DFT results

crystal	space group	case	functional	remark	EA [eV]
triclinic NiY<sub>6</sub>Br<sub>10</sub> (010) surface	No. 2	8.1 Å slab	MS-B86bl	-	3.03
monoclinic Al<sub>2</sub>Ga<sub>3</sub>As<sub>3</sub>Sb<sub>2</sub> (010) surface	No. 8	4.1 Å slab	HISS+SOC	-	3.47
rhombohedral Tl<sub>2</sub>YNaCl<sub>6</sub> (11-20) surface	No. 148	7.5 Å slab	HISS	-	2.23
tetragonal Cs<sub>2</sub>TeI<sub>4</sub> (101) surface	No. 139	12.9 Å slab	WC	-	3.33
tetragonal CuScOS (100) surface	No. 129	7.2 Å slab	r2SCAN+D3(BJ)-ATM	doubtful: the cells may differ in a second way, such as a distortion that only some of them made, so their differences needn't come from the stated change	2.30
Ga2AlNP2	I-4m2	(100) surface, 5.5 Å film	SOGGA	-	4.76
monoclinic Ga<sub>2</sub>HgSe<sub>2</sub> (010) surface	No. 12	5.6 Å slab	TM	-	4.30
orthorhombic Ag<sub>3</sub>PSe<sub>4</sub> (100) surface	No. 31	7.8 Å slab	LDA	-	4.43
monoclinic Sn<sub>4</sub>GeS<sub>5</sub>Se<sub>5</sub>	No. 8	2D sheet, 1 layer thick	r2SCAN+D3(BJ)	doubtful	5.60
monoclinic BiSrBS<sub>4</sub> (001) surface	No. 12	14.6 Å slab	r2SCAN+D3(BJ)-ATM+SOC	-	4.07
Mn2CoO6	C2/m	sheet, 1 layer	r2SCAN+D3(BJ)	not the ground state	7.67
monoclinic Bi<sub>2</sub>MgO<sub>4</sub> (010) surface	No. 12	6.7 Å slab	r²SCAN	-	2.88
trigonal LuLaO<sub>3</sub> (11-20) surface	No. 156	3.7 Å slab	HSE06	-	1.38
monoclinic CaSrI<sub>4</sub>	No. 10	2D sheet, 2-layer stack	vdW-DF3-opt2	-	3.05
chalcopyrite AlGaAs<sub>2</sub> (110) surface	-	10.0 Å slab	PBEsol	-	4.46
rhombohedral SnAgCl<sub>3</sub> (10-10) surface	No. 148	4.1 Å slab	HSE12	-	2.50
NaAg2AsO4	#121	(100) surface plane, slab thickness = 9.9 Å	HISS	-	4.35
monoclinic KCsO (001) surface	No. 12	20.3 Å slab	LDA	-	1.60
TiZr<sub>2</sub>S<sub>6</sub>	-	neutral sulfur vacancy (next to 1 Ti and 2 Zr) in a sheet, 27-site supercell	HISS	doubtful	5.12
monoclinic VBiO<sub>4</sub> (100) surface	No. 5	12.6 Å slab	BLYP+U	-	4.37
orthorhombic Cu<sub>2</sub>LiKBr<sub>4</sub> (001) surface	No. 23	8.3 Å slab	HSE12s	-	2.62
rhombohedral CaLi<sub>4</sub>Sb<sub>2</sub> (10-11) surface	No. 166	7.9 Å slab	PBEsol	-	1.82
trigonal CoAs<sub>2</sub>O<sub>6</sub> (10-11) surface	No. 162	12.1 Å slab	HISS	not the ground state	4.31
Ti2Te3	C2/m	(010) surface, 3.7 Å film	HSE06	-	4.34
In2Ga3AsSb4	R3m	(11-20) surface, 8.8 Å film	HSE06	-	3.68
monoclinic Ag<sub>2</sub>Ca<sub>3</sub>F<sub>8</sub> (001) surface	No. 10	9.6 Å slab	LDA	-	4.18
trigonal ZnCd<sub>5</sub>Se<sub>6</sub> (10-10) surface	No. 157	19.1 Å slab	r²SCAN	-	4.40
Cs2SrMnBr6	P-3m1	(10-10) surface, 20.0 Å film	r2SCAN+rVV10	-	2.34
tetragonal Rb<sub>2</sub>TeCl<sub>2</sub>Br<sub>4</sub> (101) surface	No. 87	18.3 Å slab	r2SCAN+D4	-	3.74
rhombohedral Po<sub>3</sub>Bi<sub>2</sub>	No. 166	2D sheet, 3-layer stack	r2SCAN+D4	-	4.55
monoclinic PtZrSe<sub>2</sub>Te<sub>2</sub>	No. 8	2D sheet, 2-layer stack	r²SCAN	doubtful	4.92
orthorhombic AuScBaTe<sub>3</sub> (110) surface	No. 63	4.2 Å slab	LDA	doubtful: the cells may differ in a second way, such as a distortion that only some of them made, so their differences needn't come from the stated change	4.16